## Mo3Al4Ge2 (space group C2), neutral Mo vacancy
DFT (r2SCAN) results
vacancy-induced change in total magnetic moment: 0.00 μ_B